1. monoclinic ZrO2, nearest-neighbor Ga_Zr–Nb_Zr pair, minimum-energy configuration at every charge state: HSE06 (remark: not checked against measurements) V_rel (q = 0) -6.3 Å^3, rate of change of formation energy with (001) in-plane biaxial tensile strain at charge 0 210 meV/%, dE_f/dε (uniaxial stress ∥ [100], tensile ε > 0, q = 0) 51 meV/%
2. HfSiO4 (I41/amd, tetragonal), nearest-neighbor Al_Si–H_i pair, minimum-energy configuration at every charge state: r²SCAN (remark: not checked against measurements) V_rel (q = 0) 5.6 Å^3, rate of change of formation energy with (001) in-plane biaxial tensile strain at charge 0 -66 meV/%, rate of change of the formation energy with uniaxial-stress tensile strain along [100], q = 0, lowest value over orientations -62 meV/%, rate of change of the formation energy with uniaxial-stress tensile strain along [100], q = 0, highest value over orientations -1 meV/%
3. Al3Ni5 (Cmmm, orthorhombic), nearest-neighbor N_i–V_Ni pair, V_Ni(4e), a shorter than b: r²SCAN Ω_rel (supercell size: 192 sites) 3.8 Å^3, distance from the point-defect atom to the closest nickel atom 1.84 Å, offset of the N atom from the centre of the vacant lattice site 1.51 Å, Q_Bader(N), defect atom -2.05 e
4. zinc-blende SiGe (F-43m, cubic), nearest-neighbor Sn_Ge–V_Si pair, chemically ordered alloy, most stable configuration at every charge state: DD-r2SCAN (remark: not checked against measurements) charge-state -1 relaxation volume, Fermi level pinned to the valence band edge -11.2 Å^3, relaxation volume in charge state -1 with the Fermi level at the conduction band minimum -8.5 Å^3, min. slope of formation energy vs. (001) biaxial tensile strain across orientational variants of the defect, q = -1, E_F = VBM 41 meV/%, maximum dE_f/dε over defect orientations for biaxial tensile strain in the (001) plane, q = -1, E_F at the VBM 97 meV/%, strain derivative of the defect formation energy for uniaxial stress along [110] (tensile strain positive), charge state -1, E_F at the VBM, minimum over defect orientations -58 meV/%, max. dE_f/dε over orientations (uniaxial stress ∥ [110], tensile ε > 0, q = -1, E_F = E_VBM) 108 meV/%